DFT results

1. aminated monoclinic HfO2(001), with 3.8 bridging NH2 and 3.8 bridging OH per nm², O atom (bonded to N and 2 Hf of the surface) of reacted atomic O (turned into H2NO (with NH2 from the slab, on Hf)), coverage 0.95 per nm²: HSE06 ΔSCF on r²SCAN+rVV10 geometries (remark: its lab check passed, but had no case like this; the surface is metastable, as it has a lower form; other products may be lower) O 1s core-level binding energy (CLBE, from the surface's pre-adsorption vacuum level, aligned to one measured peak) 536.31 eV, E_B(O 1s) − E_B(substrate O 1s) 1.61 eV
2. amorphous Al2O3 with 7.2 OH per nm², O atom (bonded to P, and to Al of the surface) of intact adsorbed BuPO3H2, coverage 0.45 per nm²: PBEsol ΔSCF on r²SCAN+rVV10 geometries (remark: its lab check passed, but had no case like this; one small patch, and a learned potential made the glass; the surface is metastable, as it has a lower form) O 1s core-level binding energy (CLBE, from the surface's pre-adsorption vacuum level, aligned to one measured peak) 537.33 eV, E_B(O 1s) − E_B(substrate O 1s) 1.29 eV
3. O(2×2)/Ru(0001) surface with hcp-site O at 1/4 ML coverage, O atom (bonded to C and Si, and to Ru of the surface; one of 2 alike) of intact adsorbed (3-aminopropyl)triethoxysilane, coverage 0.57 × 10¹⁴ cm⁻²: RPBE ΔSCF on r²SCAN+rVV10 geometries (remark: its lab check passed, but had no case like this) O 1s binding energy (referenced to the Fermi level, calibrated to one measured line) 532.28 eV
4. hydroxylated anatase TiO2(001) slab with 4.7 terminally bound OH per nm² of surface, surface O atom (bonded to Ti, and to Ga of the adsorbate; accepting an H bond from O; 0.1 Å below the adsorbate-free surface's top heavy atom) beside the adsorbed product of the step O-H* + GaMe3 → O-GaMe2* + CH4, coverage 0.78 × 10¹⁴ cm⁻²: r²SCAN ΔSCF on r²SCAN+rVV10 geometries (remark: its lab check passed, but had no case like this; the real surface's full reconstruction is left out; the product may have lower forms) O 1s core-level binding energy (CLBE, from the surface's pre-adsorption vacuum level, aligned to one measured peak) 535.50 eV, E_B(O 1s) − E_B(substrate O 1s) -0.15 eV, initial-state contribution to the O 1s core-level shift relative to the substrate peak -0.51 eV, core-hole screening contribution to the O 1s BE shift relative to the substrate signal 0.36 eV